Calculated properties

| Compound | Symmetry | System | Method | Remark | Result |
|---|---|---|---|---|---|
| ErMoO4F | P21/c | Mg on Er's site, in the growth that favours it most | r2SCAN with HSE06 band edges | further charges may be stable | formation energy with Fermi level in mid gap 1.40 eV |
| HgMg3Se4 | Pmn21 | Li_Mg center, site 4b at 0.25 0.33 0.5, in the growth that favours it most | r2SCAN+rVV10 with HSE06 band edges | further charges may be stable | formation energy with Fermi level in mid gap 0.37 eV |
| AgKO | I4/mmm | F_O center | r2SCAN with HSE06 band edges | - | transition level above valence band (+1/0) 1.92 eV; transition level below conduction band (+1/0) 1.02 eV; transition level above valence band (0/-1) 2.32 eV; transition level below conduction band (0/-1) 0.62 eV |
| Ba4Fe3Se10 | P21/c | (001) surface, ending in Se over Ba, from the bulk band edges | r2SCAN+rVV10 | - | electron affinity 3.1 eV |
| (100) NiCuF4 surface | P21/c | top layer F, then Cu, from the bulk band edges | hybrid DFT (HSE06) | - | electron affinity 3.9 eV |
| (100) monoclinic caesium hydrogen sulfate surface | - | top layer O, then H, from the bulk band edges | hybrid DFT (HSE06) | - | ionization energy 8.2 eV |
| (001) RuBiO5 surface | P1 | top layer O, then O and O, from the bulk band edges | r2SCAN+rVV10 | - | electron affinity 6.6 eV |
| zinc-blende AlAs | F-43m | Si on Al's site next to Te on As's site | hybrid DFT (HSE06) | - | net spin moment (charge +2) 0 μB; net spin moment (charge 0) 0 μB |
| LiAlGe | F-43m | interstitial Ge | r2SCAN with HSE06 band edges | further charges may be stable | transition level above valence band (+2/+1) 0.37 eV; transition level below conduction band (+2/+1) 0.05 eV; transition level above valence band (+1/0) 0.40 eV; transition level below conduction band (+1/0) 0.01 eV |
| magnesium orthotellurate (Mg3TeO6) | R3 | Mg_Te center | r2SCAN with HSE06 band edges | further charges may be stable | transition level above valence band (-3/-4) 4.87 eV; transition level below conduction band (-3/-4) 0.17 eV |
| (10-11) 9R-barium manganese trioxide surface | R-3m | top layer a half-occupied layer of BaO, then Ba, from the bulk band edges | hybrid DFT (HSE06) | - | ionization energy 5.2 eV |
| Ba2GdCl7 | P21/c | (010) surface, ending in Cl over Ba | r2SCAN+rVV10 | - | filled surface states above valence top 0.35 eV; tensile surface stress averaged over directions 0.4 N/m |
| Zr6O2N | Pnnm | - | DFT (r2SCAN) | - | volume 16 Å³/atom |
| alpha-quartz silicon(IV) oxide | - | As_Si-C_O complex | hybrid DFT (HSE06) | As_Si–C_O(+4) may not be converged; As_Si–C_O can rearrange into a lower defect; the host may rearrange around As_Si–C_O(+4); shallow levels aren't counted | highest stable charge 4 e |
| (100) InCu4Sc surface | F-43m | top layer Sc, then 2 Cu | DFT (r2SCAN) | - | work function 3.4 eV |
| La2SiO4I2 | P-1 | - | r2SCAN+rVV10 | - | exfoliation energy 12.3 meV/Å²; exfoliation energy 25 meV/atom; layer ionisation energy 6.99 eV; layer electron affinity 3.26 eV |